{"formula": "V7Fe17Ga8", "sg": "I4mm", "case": "double counting: fixed, bands: pbesol, kelvin: 600", "xc": "PBEsol+DMFT at 600 K with a fixed double counting", "remark": "sensitive to the assumed scattering", "paramagnetic-state power factor at 600 K from dynamical mean-field theory [μW/(cm K²)]": 0.9}
{"formula": "InAl(BO3)2", "sg": "R-3", "xc": "r²SCAN", "shear modulus of elasticity [GPa]": 107, "Young's modulus [GPa]": 271}